We ran r²SCAN+U on SrBiFeTiO6 in R3 and found that its rms vibrational amplitude of strontium along a single axis at T = 0 K is 0.041 Å, its rms vibrational amplitude of bismuth along a single axis at T = 0 K is 0.032 Å, its rms vibrational amplitude of iron along a single axis at T = 0 K is 0.039 Å, its rms vibrational amplitude of titanium along a single axis at T = 0 K is 0.038 Å and its rms vibrational amplitude of oxygen along a single axis at T = 0 K is 0.058 Å.
When GaAl2Sb3 in Cc is calculated with r²SCAN+rVV10, the rms vibrational amplitude of gallium along a single axis at T = 0 K is 0.045 Å, the rms vibrational amplitude of aluminum along a single axis at T = 0 K is 0.054 Å and the rms vibrational amplitude of antimony along a single axis at T = 0 K is 0.039 Å.
We ran r²SCAN+rVV10 on ZnInAsSe in R3m and found that its rms vibrational amplitude of zinc along a single axis at T = 0 K is 0.050 Å, its rms vibrational amplitude of indium along a single axis at T = 0 K is 0.042 Å, its rms vibrational amplitude of arsenic along a single axis at T = 0 K is 0.043 Å and its rms vibrational amplitude of selenium along a single axis at T = 0 K is 0.044 Å.
When PtP2S6 in R3 is calculated with r²SCAN+rVV10, the rms vibrational amplitude of platinum along a single axis at T = 0 K is 0.031 Å, the rms vibrational amplitude of phosphorus along a single axis at T = 0 K is 0.045 Å and the rms vibrational amplitude of sulfur along a single axis at T = 0 K is 0.053 Å.
When InGaAsP in R3m is calculated with r²SCAN+rVV10, the rms vibrational amplitude of indium along a single axis at T = 0 K is 0.041 Å, the rms vibrational amplitude of gallium along a single axis at T = 0 K is 0.044 Å, the rms vibrational amplitude of arsenic along a single axis at T = 0 K is 0.042 Å and the rms vibrational amplitude of phosphorus along a single axis at T = 0 K is 0.049 Å.
We ran r²SCAN+U on Rb3UF7 in Cm and found that its rms vibrational amplitude of rubidium along a single axis at T = 0 K is 0.053 Å, its rms vibrational amplitude of uranium along a single axis at T = 0 K is 0.034 Å and its rms vibrational amplitude of fluorine along a single axis at T = 0 K is 0.074 Å.
When TmCrO4 in I4122 is calculated with r²SCAN+U, the rms vibrational amplitude of thulium along a single axis at T = 0 K is 0.030 Å, the rms vibrational amplitude of chromium along a single axis at T = 0 K is 0.036 Å and the rms vibrational amplitude of oxygen along a single axis at T = 0 K is 0.060 Å.
We ran r2SCAN meta-GGA on YZr4O9 in P1 and found that its rms vibrational amplitude of yttrium along a single axis at T = 0 K is 0.034 Å, its rms vibrational amplitude of zirconium along a single axis at T = 0 K is 0.033 Å and its rms vibrational amplitude of oxygen along a single axis at T = 0 K is 0.054 Å.